First-principles data

r2SCAN meta-GGA run on MnGa2SbO8 (Cmmm) finished: a-axis lattice constant = 6.325 Å, length of lattice vector b = 6.462 Å, lattice parameter c = 5.985 Å, mass per unit volume = 6.029 g/cm3, average nearest-neighbor distance ⟨d_NN⟩ = 1.904 Å, minimum first-shell coordination distance d_min of O = 1.858 Å
r2SCAN meta-GGA run on Ga4InP2N2Sb (Cm), at 7.5 GPa finished: a-axis lattice constant = 12.23 Å, length of lattice vector b = 3.637 Å, lattice parameter c = 9.049 Å, mass per unit volume = 5.789 g/cm3, average nearest-neighbor distance ⟨d_NN⟩ = 2.095 Å, minimum first-shell coordination distance d_min of Sb = 2.536 Å